Computed values

Pt2PdSn in I-4m2 / DFT (r2SCAN) / Pt–Pd nearest-neighbor distance: 2.82 angstrom / first-neighbor distance r(Pt–Pt): 2.82 angstrom / Pt–Sn nearest-neighbor distance: 2.82 angstrom
TlAmMo2O8 in P4/nnc / DFT (r2SCAN) / Mo–O nearest-neighbor distance: 1.77 angstrom / Am–O nearest-neighbor distance: 2.44 angstrom / Tl–O nearest-neighbor distance: 3.04 angstrom